Task: estimate the r²SCAN result for the (101) surface of HfTi2Si2 (space group P4/mbm) (6.0-Å-thick slab).
Answer: surface energy σ 2.4 J/m²

Task: estimate the HSE03 result for the (10-10) surface of Sr6RhSb2 (space group P-62m) (15.0-Å-thick slab) (remark: doubtful: it includes the strain energy of another functional's geometry).
Answer: surface energy σ 0.4 J/m²

Q: What does GAM give for the (11-20) surface of KZnSb (space group P63/mmc) (4.5-Å-thick slab) (remark: doubtful: it includes the strain energy of another functional's geometry)?
A: The surface energy σ is 0.3 J/m².

Q: What does MS-PBEl give for the (010) surface of Ba2SiO2S2 (space group P21/m) (12.1-Å-thick slab) (remark: doubtful: it includes the strain energy of another functional's geometry)?
A: The surface energy σ is 0.4 J/m².

Q: What does rMS-RPBEl give for the (10-11) surface of LaCu2P2 (space group P-3m1) (12.1-Å-thick slab) (remark: doubtful: it includes the strain energy of another functional's geometry)?
A: The surface energy σ is 0.5 J/m².

Q: What does LAK give for the (001) surface of MgCuP (space group P4/nmm) (12.2-Å-thick slab) (remark: doubtful: it includes the strain energy of another functional's geometry)?
A: The surface energy σ is 0.8 J/m².

Task: estimate the PBEsol result for the (10-10) surface of CaCu2Ge (space group P63/mmc) (3.6 Å film).
Answer: surface energy σ 1.4 J/m²

Task: estimate the LDA result for the (100) surface of SrRuAgP (space group P4/nmm) (7.9-Å-thick slab) (remark: doubtful: it includes the strain energy of another functional's geometry).
Answer: surface energy σ 1.3 J/m²

Q: What does PBEsol give for the (100) surface of Ir2Zn2B (space group P4/mbm) (11.3 Å film)?
A: The surface energy σ is 2.6 J/m².

Q: What does HSE06 give for the (11-20) surface of Zr4Sb2AsP (space group P-3m1) (7.7-Å-thick slab) (remark: doubtful: it includes the strain energy of another functional's geometry)?
A: The surface energy σ is 1.6 J/m².

Q: What does r²SCAN give for the (110) surface of Y2CoZn (space group P4/mmm) (4.8-Å-thick slab) (remark: doubtful: it includes the strain energy of another functional's geometry)?
A: The surface energy σ is 1.2 J/m².

Q: What does r²SCAN give for the (110) surface of TaFe (space group Pm-3m) (4.3 Å film) (remark: doubtful: it includes the strain energy of another functional's geometry)?
A: The surface energy σ is 2.6 J/m².

Task: estimate the PBEsol result for the (010) surface of RuBiAs (space group P21/c) (9.7-Å-thick slab).
Answer: surface energy σ 1.1 J/m²

Task: estimate the MACE-MPA-0 (machine-learned potential) result for the (100) surface of MgAc2O4 (space group I4/mmm) (7.9 Å film).
Answer: surface energy σ 0.9 J/m²

Task: estimate the EAM (force field) result for the (110) surface of Ti4WCo3 (space group P4/mmm) (10.7-Å-thick slab).
Answer: surface energy σ 1.8 J/m²

Q: What does HSE06 give for the (010) surface of YScGe2 (space group Pmc21) (5.6-Å-thick slab) (remark: doubtful: it includes the strain energy of another functional's geometry)?
A: The surface energy σ is 1.5 J/m².

Q: What does HISS give for the (10-10) surface of PdNiCu2 (space group R-3m) (4.5 Å film) (remark: doubtful: it includes the strain energy of another functional's geometry)?
A: The surface energy σ is 1.4 J/m².

Q: What does vdW-DF2 give for the (010) surface of HgZnSSe (space group Pm) (18.1-Å-thick slab) (remark: doubtful: it includes the strain energy of another functional's geometry)?
A: The surface energy σ is 0.2 J/m².

Task: estimate the r²SCAN result for the (11-20) surface of GaAl3As3Sb (space group P3m1) (4.1-Å-thick slab).
Answer: surface energy σ 0.5 J/m²

In experiments on Co (Fm-3m), the mean surface energy is 1.95 J/m² (solid-vapour, near melting point).
Task: estimate the MEAM (force field) result for the (0001) surface of Co (space group P6/mmm) (11.2-Å-thick slab).
Answer: surface energy σ 2.1 J/m²

Task: estimate the vdW-DF3-opt2 result for the (10-10) surface of rhombohedral BaBiO3 (space group R-3) (7.1 Å film) (remark: doubtful: it includes the strain energy of another functional's geometry).
Answer: surface energy σ 0.9 J/m²

Task: estimate the PBEsol result for the (110) surface of Zr4NbPd3 (space group P4/mmm) (4.8-Å-thick slab).
Answer: surface energy σ 1.7 J/m²

Task: estimate the PBEsol result for the (11-20) surface of KScO2 (space group P63/mmc) (6.4-Å-thick slab).
Answer: surface energy σ 0.9 J/m²

Q: What does PET-MAD-S 1.6+D3(BJ) (machine-learned potential) give for the (010) surface of InGaPSb (space group Cm) (10.6-Å-thick slab)?
A: The surface energy σ is 0.6 J/m².